Relaxed structures from a DFT study of these cases:
- Sn on Ga's site with added H near the interface of amorphous HfO2 on amorphous InGaZnO4
- Sn on Ga's site near the interface of amorphous HfO2 on amorphous InGaZnO4

They can include metastable forms and reference structures, such as a clean host or a free molecule. Learned potentials proposed many of the starting structures, and made any amorphous part.

A periodic cell (Ga19HHf40In20O160SnZn20, charge +2), relaxed in r2SCAN:
261
Lattice="11 0 0 0 11 0 0 0 26.3517" pbc="T T T"
O 7.814 1.042 0.065
O 5.998 8.395 0.111
In 1.684 9.321 0.228
O 4.355 5.697 0.417
O 5.144 0.079 0.452
Ga 0.835 4.34 0.717
O 3.395 8.269 0.655
In 9.47 2.171 0.881
O 10.331 5.585 0.855
Zn 5.199 2.014 0.986
O 0.182 7.951 1.127
O 7.592 9.768 1.536
Zn 6.94 7.507 1.589
O 7.143 5.435 1.677
In 4.812 9.563 1.817
In 1.862 1.047 1.899
In 9.666 9.548 1.856
O 0.721 10.293 1.854
O 0.74 2.85 1.989
O 1.807 5.37 1.996
Zn 7.23 0.582 2.088
O 3.633 2.17 2.201
Ga 8.965 5.506 2.209
In 3.605 6.596 2.16
O 8.745 7.444 2.305
O 6.573 2.409 2.37
Ga 0.636 6.79 2.501
O 9.215 0.872 2.647
O 9.193 3.664 2.625
Zn 6.147 4.205 2.842
O 5.308 7.732 2.781
O 3.192 10.464 2.829
Zn 2.923 3.79 2.907
O 1.986 7.826 3.159
O 5.821 10.842 3.418
O 4.502 4.891 3.491
O 10.431 5.929 3.632
Ga 1.632 9.622 3.579
Zn 4.234 0.968 3.707
Zn 8.124 2.447 3.83
In 0.075 3.85 3.775
O 10.286 9.272 3.923
O 1.213 0.593 4.095
O 7.632 5.931 4.545
In 9.069 7.586 4.509
In 10.166 0.36 4.561
O 1.965 3.982 4.608
In 5.748 7.07 4.711
Ga 6.786 10.318 4.866
O 3.655 6.754 5.042
O 7.214 8.579 5.008
O 6.799 3.193 5.088
O 8.15 0.589 5.241
O 10.165 2.616 5.161
O 3.738 1.771 5.404
O 2.099 9.426 5.465
In 3.632 4.726 5.59
Ga 7.257 4.753 5.913
In 2.032 0.605 6.069
Zn 5.448 2.115 6.09
Ga 3.01 7.99 6.177
O 5.936 0.058 6.359
O 5.622 5.52 6.381
O 9.92 7.494 6.446
O 10.962 10.71 6.453
Zn 0.388 8.775 6.704
O 4.734 8.463 6.796
Ga 10.629 3.027 6.895
Ga 7.723 0.926 7.068
O 0.093 4.732 7.402
O 8.341 4.886 7.416
O 1.804 7.424 7.433
Ga 9.785 6.07 7.546
Ga 4.848 10.13 7.537
O 1.014 1.911 7.566
O 9.197 2.134 7.728
O 6.496 2.204 7.747
O 3.222 4.331 7.668
Zn 5.688 6.987 7.696
O 3.148 10.855 7.794
Zn 1.727 5.62 8.104
O 8.427 10.541 8.076
In 10.368 0.347 8.347
Zn 2.315 2.723 8.688
O 7.253 7.3 8.772
O 0.597 9.569 8.832
In 7.863 3.421 8.944
O 5.767 10.386 9.096
O 4.618 6.4 9.2
Ga 4.334 4.522 9.312
O 10.337 6.65 9.284
Ga 2.335 10.086 9.292
Zn 5.58 1.338 9.441
In 7.584 9.207 9.386
O 4.085 2.637 9.548
O 3.663 8.903 9.812
O 6.191 4.478 10.027
O 2.472 5.421 10.048
Ga 10.95 8.298 10.015
O 9.955 0.876 10.288
O 7.15 2.006 10.378
Ga 3.268 7.131 10.354
O 9.162 3.934 10.546
O 1.56 2.886 10.583
In 6.421 6.556 10.601
O 2.141 0.258 10.674
Ga 9.724 5.671 10.738
O 9.356 8.963 10.673
O 1.511 7.871 10.957
Ga 4.797 9.819 11.029
Zn 0.555 1.348 11.087
O 6.379 8.792 11.222
O 5.1 0.584 11.381
In 8.261 0.655 11.405
In 3.447 1.826 11.519
Ga 1.78 4.439 11.564
O 8.302 6.415 11.635
Zn 6.653 3.356 11.764
O 4.612 6.758 11.835
O 0.094 5.248 11.892
H 1.345 10.579 12.012
O 3.591 3.968 12.051
In 9.792 3.318 12.521
O 3.713 9.269 12.616
O 0.721 10.06 12.587
In 8.847 8.394 12.671
O 7.988 2.186 12.925
Sn 1.739 8.362 12.947
O 10.994 1.687 12.992
Ga 4.24 5.369 13.018
O 6.131 4.6 13.146
O 8.517 10.509 13.059
Zn 5.526 8.18 13.213
O 2.945 1.095 13.427
O 10.8 7.594 13.369
O 1.349 3.958 13.497
O 2.38 6.519 13.463
Zn 7.748 5.83 13.674
O 7.296 7.683 13.782
Zn 10.501 10.93 13.826
O 9.469 4.72 13.979
Hf 0.423 5.734 14.138
Zn 3.539 10.364 14.267
Hf 1.606 2.174 14.419
Hf 7.703 0.975 14.706
O 4.358 5.513 14.874
O 2.043 8.813 14.948
O 4.754 8.357 14.991
O 5.852 2.191 15.099
Hf 5.807 4.199 15.318
O 9.392 0.092 15.383
O 0.959 0.403 15.554
O 6.641 10.592 15.561
O 7.4 5.284 15.656
Hf 3.29 7.131 15.746
O 8.616 2.457 15.79
O 2.993 2.779 15.801
O 0.256 2.964 15.791
O 10.289 6.085 15.834
O 1.729 5.659 15.905
O 4.033 10.736 16.087
Hf 9.241 4.368 16.155
Hf 4.559 1.538 16.571
Hf 5.7 9.208 16.625
Hf 10.294 1.361 16.706
Hf 1.062 9.696 16.777
O 7.256 7.99 17.054
O 5.44 4.144 17.248
O 10.567 8.259 17.155
O 2.106 7.883 17.291
Hf 1.804 3.514 17.386
O 4.568 7.417 17.4
Hf 0.502 6.455 17.469
O 10.831 4.35 17.638
O 10.479 10.651 17.841
O 8.304 4.71 17.927
Hf 6.796 6.087 18.035
O 5.821 1.435 18.061
Hf 8.862 8.752 18.195
O 2.278 10.331 18.184
O 0.992 1.94 18.289
O 3.433 2.42 18.275
O 9.297 2.002 18.351
O 2.054 5.237 18.573
O 5.131 9.773 18.58
O 7.889 10.447 18.581
Hf 3.402 8.555 18.984
Hf 5.213 3.274 19.177
O 8.042 7.161 19.23
Hf 9.779 3.801 19.326
O 10.51 6.145 19.326
O 5.721 5.382 19.541
Hf 2.49 0.882 19.614
Hf 9.549 0.426 19.666
Hf 6.214 0.189 19.771
O 1.539 7.849 19.76
O 9.864 9.017 19.973
O 6.805 2.571 20.184
O 4.494 1.283 20.334
Hf 1.31 5.82 20.393
O 0.459 0.234 20.536
O 8.549 4.779 20.51
O 4.178 7.618 20.579
O 2.912 9.996 20.551
O 0.391 4.028 20.667
O 9.624 2.225 20.805
O 4.139 3.869 20.779
Hf 9.185 6.662 20.942
O 8.001 0.193 20.959
Hf 0.67 9.188 21.078
O 2.211 2.038 21.302
O 5.911 9.899 21.461
Hf 4.601 5.767 21.553
Hf 7.502 3.555 21.782
O 0.068 7.022 21.78
Hf 0.332 2.244 21.879
O 7.873 7.835 21.88
O 2.489 5.97 21.988
O 6.442 5.239 22.21
Hf 4.089 9.242 22.23
Hf 4.067 2.355 22.297
Hf 7.825 9.786 22.422
O 2.005 8.72 22.581
O 10.027 9.584 22.554
O 3.956 0.236 22.813
O 8.864 5.571 22.847
O 6.092 2.444 22.88
O 5.004 7.395 23.05
O 4.08 4.306 23.186
O 8.645 2.879 23.321
O 0.565 0.812 23.435
O 0.349 3.404 23.514
Hf 7.184 6.714 23.547
Hf 1.468 6.989 23.464
O 8.457 0.085 24.034
O 7.171 8.744 24.123
O 3.206 2.131 24.269
Hf 9.63 4.413 24.384
Hf 10.345 10.422 24.388
O 6.065 0.298 24.544
O 3.899 9.272 24.484
Hf 7.224 2.005 24.609
O 0.031 6.024 24.583
O 2.892 6.352 24.708
Hf 4.07 0.247 24.846
O 5.828 5.831 24.847
O 0.56 8.626 24.882
Hf 1.153 2.063 24.995
Hf 3.945 4.347 25.151
O 8.437 6.338 25.241
Hf 4.529 7.43 25.291
O 5.514 3.052 25.71
O 8.186 3.6 25.672
Hf 7.214 10.02 25.791
O 10.742 0.8 25.912
O 10.703 3.329 25.925
Hf 10.104 7.264 25.872
O 9.251 9.238 25.909
O 2.211 3.691 25.998
O 2.335 0.396 26.102
Zn 6.791 4.855 26.229

A periodic cell (Ga19HHf40In20O160SnZn20, charge +2), relaxed in r2SCAN:
261
Lattice="11 0 0 0 11 0 0 0 26.3517" pbc="T T T"
O 7.937 1.075 0.068
O 6.075 8.418 0.105
In 1.738 9.311 0.278
O 4.431 5.733 0.434
O 5.209 0.125 0.519
Ga 0.827 4.341 0.734
O 3.467 8.276 0.682
O 10.33 5.573 0.841
Zn 5.242 2.071 1.043
In 9.599 2.112 0.965
O 0.21 7.941 1.138
O 7.641 9.79 1.522
O 7.188 5.425 1.637
Zn 6.976 7.489 1.581
In 4.864 9.575 1.849
In 1.892 1.04 1.944
In 9.698 9.541 1.877
O 0.751 10.283 1.878
O 0.719 2.828 1.995
O 1.832 5.372 1.984
Zn 7.269 0.602 2.07
O 3.651 2.17 2.224
Ga 8.991 5.494 2.216
In 3.644 6.604 2.198
O 8.775 7.443 2.297
O 6.611 2.413 2.427
Ga 0.669 6.783 2.511
O 9.258 0.822 2.67
O 9.207 3.651 2.663
Zn 6.199 4.235 2.849
O 5.368 7.737 2.78
Zn 2.942 3.796 2.899
O 3.219 10.45 2.858
O 2.018 7.83 3.14
O 5.858 10.847 3.417
O 4.526 4.889 3.462
O 10.456 5.923 3.627
Ga 1.637 9.614 3.594
Zn 4.264 0.957 3.724
In 0.088 3.842 3.811
Zn 8.12 2.451 3.895
O 10.325 9.259 3.936
O 1.22 0.604 4.102
O 7.657 5.935 4.517
In 9.097 7.58 4.503
In 10.17 0.356 4.58
O 1.986 4.011 4.585
In 5.784 7.136 4.735
Ga 6.817 10.346 4.874
O 3.678 6.792 4.977
O 7.268 8.613 5.007
O 6.776 3.219 5.124
O 10.179 2.605 5.19
O 8.148 0.641 5.25
O 3.729 1.756 5.392
In 3.67 4.767 5.548
O 2.051 9.4 5.465
Ga 7.263 4.787 5.91
In 2.015 0.633 6.074
Zn 5.396 2.158 6.123
Ga 3.007 7.982 6.154
O 5.647 5.596 6.341
O 5.943 0.068 6.361
O 9.924 7.479 6.443
O 10.941 10.715 6.45
Zn 0.389 8.763 6.683
O 4.741 8.476 6.755
Ga 10.609 3.007 6.937
Ga 7.671 0.954 7.089
O 0.074 4.721 7.377
O 8.309 4.897 7.435
O 1.826 7.378 7.419
Ga 9.774 6.051 7.534
Ga 4.845 10.139 7.517
O 0.978 1.888 7.615
O 3.293 4.363 7.568
O 9.141 2.145 7.743
Zn 5.622 6.994 7.706
O 3.119 10.774 7.704
O 6.413 2.21 7.777
Zn 1.756 5.526 8.011
O 8.361 10.553 8.084
In 10.324 0.33 8.338
O 7.168 7.339 8.786
O 0.538 9.513 8.764
In 7.781 3.419 8.949
Zn 2.102 2.245 9.107
O 5.667 10.426 9.137
Ga 4.227 4.48 9.229
O 4.537 6.38 9.183
Ga 2.294 9.998 9.194
O 10.243 6.612 9.281
In 7.5 9.243 9.411
Zn 5.451 1.376 9.524
O 3.943 2.655 9.661
O 3.609 8.867 9.81
Ga 10.855 8.265 9.948
O 6.093 4.451 10.016
O 2.417 5.347 10.041
O 2.164 0.446 10.283
O 9.995 0.866 10.273
Ga 3.183 7.087 10.334
O 7.082 1.978 10.372
O 9.031 3.92 10.589
In 6.315 6.533 10.566
O 9.297 8.966 10.634
Ga 9.607 5.651 10.732
O 1.365 2.781 10.903
O 1.423 7.895 10.881
Ga 4.71 9.84 11.022
O 6.288 8.794 11.243
Zn 0.565 0.926 11.317
In 8.314 0.728 11.392
O 4.968 0.598 11.488
Ga 1.684 4.465 11.588
O 8.186 6.42 11.606
In 3.334 1.847 11.701
Zn 6.612 3.375 11.764
O 4.547 6.741 11.819
O 10.985 5.242 11.884
O 3.375 3.924 12.291
In 9.813 3.315 12.531
In 8.684 8.35 12.592
O 3.614 9.262 12.588
O 0.712 10.164 12.684
O 7.854 2.196 12.928
Sn 1.644 8.351 12.865
O 10.674 1.516 13.004
Ga 4.1 5.41 13.034
O 8.331 10.438 12.962
H 1.425 10.797 13.011
O 2.225 6.391 13.142
O 6.029 4.598 13.176
Zn 5.454 8.179 13.171
O 10.682 7.639 13.286
O 2.503 0.948 13.419
O 0.944 3.87 13.677
Zn 7.609 5.796 13.693
O 7.197 7.644 13.82
Zn 10.121 10.781 13.889
O 9.263 4.729 13.953
Hf 0.304 5.798 14.091
Zn 3.496 10.256 14.325
Hf 1.222 2.065 14.546
Hf 7.222 1.067 14.608
O 5.407 2.2 14.791
O 4.335 5.607 14.886
O 2.021 8.72 14.861
O 4.751 8.555 14.979
Hf 5.66 4.137 15.318
O 0.427 0.233 15.444
O 8.675 10.88 15.401
O 10.514 2.604 15.605
O 1.698 5.96 15.684
Hf 3.335 7.25 15.746
O 5.902 10.918 15.713
O 7.975 2.435 15.812
O 10.203 6.005 15.827
O 7.248 5.206 15.886
O 2.525 2.569 15.954
Hf 9.263 4.179 16.049
O 3.212 10.829 16.148
Hf 4.472 1.392 16.539
Hf 9.706 1.055 16.6
Hf 5.828 9.125 16.723
Hf 1.268 9.826 16.784
O 4.805 3.586 16.999
O 7.471 8.087 17.012
O 10.708 8.293 17.092
Hf 0.563 6.426 17.346
O 4.641 7.542 17.334
O 2.203 7.953 17.326
O 0.155 4.237 17.387
Hf 2.057 3.453 17.725
O 10.567 10.69 17.841
O 8.72 4.696 17.89
Hf 7.285 6.06 17.893
O 5.842 1.35 18.043
Hf 9.092 8.867 18.185
O 9.397 2.044 18.32
O 3.45 2.063 18.387
O 2.224 10.331 18.436
O 2.233 5.325 18.499
O 8.045 10.572 18.486
O 5.227 9.74 18.593
O 6.048 5.034 18.906
O 1.043 2.306 18.98
Hf 3.458 8.506 19.008
Hf 5.319 3.142 19.093
Hf 10.199 3.771 19.246
O 8.36 7.2 19.182
O 10.749 6.059 19.267
Hf 9.736 0.493 19.714
Hf 6.355 0.219 19.777
Hf 2.614 0.821 19.826
O 1.554 7.976 19.786
O 9.975 9.211 19.98
O 6.921 2.47 20.154
O 3.918 6.986 20.255
O 8.772 4.685 20.394
Hf 1.599 5.991 20.36
O 4.649 1.248 20.46
O 3.209 9.897 20.643
O 0.615 0.241 20.682
O 4.351 3.878 20.744
O 9.807 2.275 20.786
O 0.581 4.206 20.816
O 8.144 0.179 20.949
Hf 9.366 6.534 20.912
Hf 0.715 9.212 21.171
O 2.391 2.051 21.49
O 6.035 9.852 21.458
Hf 7.686 3.543 21.686
Hf 4.56 5.699 21.756
O 0.169 7.077 21.763
O 8.068 7.782 21.842
Hf 0.493 2.386 21.902
O 6.538 5.253 22.052
O 2.481 5.874 22.156
Hf 4.242 2.364 22.351
Hf 4.211 9.372 22.379
Hf 7.964 9.729 22.384
O 2.126 8.733 22.636
O 10.13 9.556 22.608
O 8.932 5.485 22.782
O 4.112 0.295 22.919
O 6.269 2.491 22.89
O 5.033 7.433 22.954
O 8.844 2.83 23.236
O 4.168 4.277 23.248
O 0.628 0.857 23.477
Hf 7.271 6.697 23.476
Hf 1.522 7.01 23.514
O 0.495 3.451 23.588
O 8.538 0.085 24.018
O 7.221 8.743 24.068
O 3.31 2.153 24.366
Hf 9.711 4.406 24.36
Hf 10.436 10.447 24.419
Hf 7.421 1.976 24.543
O 6.156 0.346 24.61
O 0.081 6.041 24.596
O 4.012 9.326 24.562
O 5.881 5.884 24.796
O 2.958 6.388 24.752
O 0.624 8.648 24.921
Hf 4.166 0.311 24.98
Hf 1.228 2.062 25.034
Hf 3.966 4.357 25.231
O 8.5 6.374 25.152
Hf 4.604 7.452 25.324
O 8.184 3.657 25.515
O 5.529 3.133 25.806
Hf 7.297 10.024 25.781
O 10.71 3.3 25.941
Hf 10.137 7.274 25.872
O 9.301 9.246 25.898
O 10.841 0.773 25.964
O 2.236 3.713 26.054
O 2.407 0.391 26.167
Zn 6.789 4.83 26.196

A periodic cell (Ga19HHf40In20O160SnZn20, charge +2), relaxed in r2SCAN:
261
Lattice="11 0 0 0 11 0 0 0 26.3517" pbc="T T T"
O 7.944 1.068 0.067
O 6.079 8.426 0.123
In 1.722 9.314 0.315
O 4.435 5.747 0.438
O 5.185 0.152 0.541
Ga 0.844 4.355 0.736
O 3.469 8.293 0.683
O 10.341 5.596 0.848
In 9.588 2.148 0.937
Zn 5.221 2.1 1.04
O 0.176 7.972 1.158
O 7.64 9.811 1.529
O 7.178 5.454 1.628
Zn 6.947 7.504 1.616
In 4.846 9.602 1.864
In 9.691 9.569 1.9
O 0.756 10.289 1.947
Zn 7.26 0.641 2.04
In 1.886 1.045 1.96
O 0.729 2.85 2.014
O 1.814 5.393 2.006
O 3.633 2.188 2.225
Ga 8.981 5.533 2.203
In 3.629 6.619 2.183
O 8.757 7.477 2.306
O 6.596 2.463 2.417
Ga 0.656 6.816 2.525
O 9.254 0.859 2.64
O 9.195 3.691 2.647
O 5.331 7.767 2.816
Zn 2.896 3.799 2.917
Zn 6.168 4.292 2.852
O 3.228 10.462 2.948
O 2.017 7.868 3.116
O 5.857 10.902 3.393
O 4.476 4.923 3.454
O 10.43 5.975 3.641
Zn 4.278 1.012 3.732
Ga 1.658 9.629 3.673
In 0.058 3.906 3.798
Zn 8.069 2.526 3.882
O 10.228 9.336 4.016
O 1.234 0.62 4.152
In 10.137 0.468 4.547
O 7.586 6.013 4.501
In 9.011 7.624 4.497
O 1.938 3.987 4.623
In 5.669 7.242 4.806
Ga 6.797 10.416 4.865
O 7.202 8.677 5.042
O 6.723 3.312 5.099
O 3.55 6.786 5.055
O 8.104 0.724 5.248
O 10.116 2.674 5.161
O 3.724 1.939 5.337
In 3.678 4.746 5.527
O 1.825 9.243 5.561
Ga 7.213 4.875 5.894
In 1.95 0.996 6.096
Zn 5.369 2.249 6.143
O 5.88 0.131 6.328
O 5.609 5.687 6.345
Ga 2.878 7.93 6.28
O 9.871 7.581 6.447
O 10.885 0.024 6.472
Zn 0.093 9.071 6.501
O 4.64 8.508 6.755
Ga 10.48 3.093 6.913
Ga 7.618 1.012 7.092
O 10.968 4.823 7.242
O 8.261 4.952 7.412
O 3.391 4.354 7.549
Ga 9.683 6.149 7.541
Ga 4.748 10.205 7.452
O 3.042 10.928 7.571
O 0.932 2.134 7.671
O 9.069 2.23 7.766
O 6.362 2.263 7.772
Zn 5.513 7.011 7.769
O 2.044 7.204 7.784
Zn 1.692 5.21 7.921
O 8.337 10.642 8.102
In 10.27 0.483 8.43
O 0.44 9.572 8.607
O 7.091 7.378 8.78
In 7.683 3.497 8.944
Ga 2.174 10.18 9.043
O 5.587 10.476 9.066
Zn 1.883 2.381 9.327
Ga 4.177 4.516 9.317
O 4.472 6.463 9.325
O 10.112 6.653 9.281
In 7.409 9.295 9.362
Zn 5.361 1.44 9.572
Ga 2.735 7.212 9.574
O 3.458 8.992 9.591
O 3.841 2.689 9.687
Ga 10.723 8.353 9.819
O 2.325 5.315 9.898
O 6.054 4.521 10.028
O 1.986 0.518 10.234
O 7.054 1.966 10.337
O 10.082 1.029 10.385
O 9.207 9.109 10.534
O 8.882 3.982 10.639
In 6.263 6.627 10.623
O 1.269 7.887 10.709
Ga 9.562 5.687 10.786
Ga 4.642 9.842 10.831
O 1.36 2.918 11.134
O 6.213 8.882 11.2
In 8.309 0.705 11.349
O 4.792 0.564 11.413
Zn 0.58 0.462 11.548
Ga 1.833 4.701 11.641
O 8.183 6.552 11.618
Zn 6.872 3.447 11.748
In 3.282 1.942 11.769
O 10.972 5.165 11.843
O 3.57 4.046 12.177
O 4.91 6.864 12.247
O 3.424 9.078 12.344
In 10.084 3.218 12.352
H 3.872 8.18 12.367
O 0.18 9.824 12.547
In 8.9 8.454 12.571
Sn 1.409 8.251 12.766
O 7.966 2.167 12.87
O 2.129 6.298 12.939
O 8.168 10.463 12.959
O 10.743 1.415 13.07
Ga 4.471 5.318 13.087
O 6.266 4.545 13.249
O 10.615 7.404 13.307
Zn 5.933 8.193 13.324
O 2.566 0.878 13.437
O 1.037 3.764 13.741
Zn 7.835 5.834 13.748
O 9.385 4.593 13.916
Zn 10.077 10.75 13.928
O 7.614 7.715 13.998
Hf 0.334 5.65 14.097
Zn 3.373 10.184 14.239
Hf 7.2 1.097 14.504
Hf 1.234 1.934 14.555
O 5.337 2.115 14.695
O 2.06 8.632 14.717
O 4.468 5.52 14.939
O 4.806 8.585 14.862
Hf 5.89 3.986 15.351
O 8.663 10.998 15.386
O 0.46 0.115 15.483
O 10.452 2.468 15.625
O 7.702 2.693 15.633
O 1.773 5.933 15.628
Hf 3.43 7.187 15.653
O 5.965 10.908 15.713
O 10.255 5.919 15.839
O 7.348 5.303 15.888
O 2.533 2.433 15.997
Hf 9.285 4.108 16.019
O 3.26 10.709 16.132
Hf 4.496 1.316 16.501
Hf 9.801 0.905 16.684
Hf 5.887 9.114 16.692
Hf 1.36 9.744 16.788
O 4.889 3.467 16.968
O 7.528 8.091 17.04
O 10.77 8.226 17.093
Hf 0.637 6.353 17.305
O 4.703 7.531 17.251
O 2.286 7.891 17.265
O 0.216 4.157 17.372
Hf 2.1 3.371 17.731
O 8.768 4.625 17.886
Hf 7.35 6.022 17.869
O 10.702 10.604 17.906
O 5.882 1.278 18.039
Hf 9.167 8.8 18.201
O 9.434 1.989 18.316
O 3.505 2.009 18.406
O 2.322 10.268 18.437
O 8.177 10.557 18.45
O 2.284 5.264 18.475
O 5.309 9.679 18.588
O 6.091 4.98 18.848
O 1.08 2.227 18.988
Hf 3.527 8.454 18.973
Hf 5.37 3.088 19.062
Hf 10.242 3.729 19.226
O 10.807 6.017 19.246
O 8.415 7.152 19.187
Hf 9.799 0.445 19.743
Hf 6.401 0.183 19.759
Hf 2.674 0.761 19.832
O 1.611 7.942 19.759
O 10.014 9.15 20.015
O 6.974 2.431 20.14
O 3.951 6.905 20.206
Hf 1.658 5.955 20.324
O 8.832 4.649 20.399
O 4.71 1.192 20.47
O 3.278 9.833 20.64
O 0.681 0.184 20.697
O 4.417 3.833 20.734
O 9.861 2.233 20.791
O 0.638 4.17 20.797
O 8.188 0.133 20.937
Hf 9.417 6.505 20.905
Hf 0.771 9.159 21.166
O 2.443 2.016 21.483
O 6.083 9.822 21.465
Hf 7.718 3.515 21.669
Hf 4.594 5.658 21.739
O 0.22 7.047 21.752
O 8.111 7.754 21.842
Hf 0.55 2.374 21.892
O 6.576 5.223 22.047
O 2.52 5.846 22.141
Hf 4.285 2.332 22.346
Hf 4.266 9.349 22.381
Hf 8.005 9.699 22.384
O 2.168 8.702 22.644
O 10.171 9.537 22.621
O 8.969 5.476 22.78
O 4.142 0.275 22.925
O 6.305 2.461 22.884
O 5.073 7.402 22.927
O 8.864 2.824 23.236
O 4.199 4.247 23.242
O 0.661 0.851 23.489
Hf 7.292 6.678 23.462
Hf 1.558 6.978 23.499
O 0.523 3.442 23.583
O 8.558 0.075 24.015
O 7.24 8.724 24.07
Hf 9.739 4.399 24.349
O 3.33 2.134 24.38
Hf 10.464 10.442 24.419
Hf 7.446 1.957 24.538
O 6.168 0.336 24.632
O 0.111 6.034 24.603
O 4.05 9.305 24.561
O 2.996 6.367 24.739
O 5.903 5.877 24.802
O 0.646 8.646 24.936
Hf 4.175 0.29 24.988
Hf 1.252 2.06 25.041
O 8.524 6.359 25.144
Hf 3.987 4.358 25.225
Hf 4.628 7.444 25.332
O 8.227 3.63 25.533
O 5.553 3.149 25.808
Hf 7.319 10.009 25.782
O 10.745 3.315 25.942
Hf 10.152 7.277 25.862
O 9.313 9.247 25.898
O 10.853 0.782 25.974
O 2.261 3.718 26.066
O 2.411 0.374 26.189
Zn 6.828 4.819 26.188
